DFT results

r2SCAN meta-GGA gives PtO2F [C2221, #20] a volume of 13.4 Å³/atom.
MACE-MPA-0 (machine-learned potential) gives Ni7Mo [Fm-3m, #225] (-1.5% equibiaxial strain in (001)) a volume of 11.3 Å³/atom.
MEAM (force field) gives CrCo7 [P4/mmm] (+3% biaxial strain in the (001) plane) an energy relative to the unstrained cell of 15.53 meV/atom and a mean in-plane stress, positive in tension of 7.053 GPa.
HSE06 hybrid DFT predicts that TaSiC2 [P-4m2, #115] has a formation energy of 0.20 eV/atom.
PET-OMat-S (machine-learned potential) gives WV3 [Immm, #71] a formation energy of -0.04 eV/atom.
r2SCAN meta-GGA gives InAlMgS2Te2 [C2, #5] a volume of 29.2 Å³/atom.
PET-OMat-S (machine-learned potential) gives SnCr4 [I4/m, #87] a shear modulus (Hill average) of 73.53 GPa, a Young's modulus (Hill average) of 196.7 GPa, an elastic constant C11 of 289.0 GPa, an elastic constant C12 of 157.5 GPa, an elastic constant C13 of 150.2 GPa and an elastic constant C33 of 318.6 GPa.
PET-OMat-S (machine-learned potential) gives Na2InAlS4 [I-4] a lowest optical phonon at the zone centre (negative if imaginary) of 84.97 cm⁻¹.
MACE-MPA-0 (machine-learned potential) predicts that MnPb2 [I4/mcm] (remark: not the ground state) has an elastic constant C44 of 14.86 GPa, a highest zone-centre vibration of the computed cell of 110.8 cm⁻¹, a Poisson's ratio (Hill average) of 0.341, a longitudinal speed of sound in a polycrystal of 2.485 km/s, a transverse speed of sound in a polycrystal of 1.222 km/s and an elastic Debye temperature of 140.6 K.
DFT-LDA gives C20H16 [P-1, #2] (at 3 gigapascals) an electron effective mass of 3.35 m_e.
HSE06 hybrid DFT gives Na2Sb2SeS3 [R-3m, #166] (remark: doubtful: the cell's symmetry or starting geometry may have kept it from a lower structure) a calculated band gap of 1.41 eV.
DFT (PBEsol) gives RuCu3Ga5 [I-4m2] (at 10 GPa) (remark: doubtful) a density of states within about 0.2 eV of the Fermi level of 0.406 states/eV per atom.
r2SCANh predicts that Mg4MnSe4Te [I-4] has a largest spin moment on one atom of 4.490 μB.
AM05 predicts that AlSnIr2Zr2 [P-6m2, #187] (at the lattice parameters of Zr2Ir2GaAl) (remark: doubtful: it relaxed to a cell whose proportions differ from the given one's by over 8%) has a calculated band gap of 0.00 eV.
DD-PBE0 predicts that β-GaS [P63/mmc] has a calculated band gap of 2.67 eV. When it is measured, the band gap is 2.5 eV.
rev-vdW-DF2 gives VWS2Te2 [P-6m2, #187] (spins antiparallel between neighbouring (0001) planes) a density of states within about 0.4 eV of the Fermi level of 0.641 states/eV per atom, a largest spin moment on one atom of 0.502 μB and an energy relative to the ferromagnetic start of -0.60 meV per V atom.
SevenNet-l3i5 (machine-learned potential) predicts that Ni3CoBa2P8 [P-4m2, #115] has a bulk modulus of 93 GPa.
MACE-MPA-0 (machine-learned potential) predicts that CoAlCu10 [P-62m, #189] has a bulk modulus of 134 GPa.
mBEEF gives ZnRhSi2 [P4/nmm] a density of states within about 0.2 eV of the Fermi level of 0.283 states/eV per atom.
r2SCAN+rVV10 gives Sn3VS7Te [P3m1, #156] a formation energy of -0.56 eV/atom.
r2SCAN meta-GGA predicts that Ag3Cd2F7 [I4/mmm] (at 16 GPa) has a lattice constant a of 4.123 Å, a lattice constant c of 18.42 Å, a density of 7.227 g/cm³, a mean distance to the nearest neighbour of 2.137 Å and a mean distance from the Cd site to its 6 nearest neighbours of 2.127 Å.
DFT (PBEsol) gives SnZnNa2SSe3 [Cm, #8] a calculated smallest direct gap of 0.582 eV.
PET-OMat-S (machine-learned potential) gives FePd4Mn4 [C2/m] (remark: not the ground state) a lowest optical phonon at the zone centre (negative if imaginary) of 75.14 cm⁻¹.
DFT-LDA predicts that NiAs-type TiTe [P63/mmc] (at 1.5 GPa) has a calculated band gap of 0.00 eV.
r2SCAN meta-GGA gives trirutile-type MnSb2O6 (remark: not the ground state) a formation energy of -1.75 eV/atom.
SevenNet-l3i5 (machine-learned potential) gives Cu3Si2GeP6 [C2, #5] a shear modulus (Hill average) of 27.56 GPa, a Young's modulus (Hill average) of 74.95 GPa, a Poisson's ratio (Hill average) of 0.360, a longitudinal speed of sound in a polycrystal of 5.744 km/s, a transverse speed of sound in a polycrystal of 2.690 km/s and an elastic Debye temperature of 341.8 K.
HISS predicts that Ni2NbTaSi2 [Pmn21, #31] (at 12 gigapascals) has a density of states within about 0.4 eV of the Fermi level of 0.346 states/eV per atom.
HSE06 hybrid DFT predicts that BeSnPbSe3 [P21/m, #11] has a calculated smallest direct gap of 1.832 eV.
HSE06 hybrid DFT predicts that Ta2N [P-31m] (+1.2% uniaxial strain along [1-100]) has a volume of 13.3 Å³/atom.
DFT (PBEsol) gives In12C2P3N [P1] (+1.2% biaxial strain in the (001) plane) a density of states within about 0.4 eV of the Fermi level of 0.274 states/eV per atom, an energy relative to the unstrained cell of 1.517 meV/atom and a mean in-plane stress, positive in tension of 1.011 GPa.
r2SCAN+rVV10 gives In4Pd5Ni [C2/m, #12] a formation energy of -0.32 eV/atom.
r2SCAN+SOC predicts that Ta7Hf2C6 [P1, #1] (remark: doubtful: it includes the strain energy of another functional's geometry) has a formation energy of -0.83 eV/atom.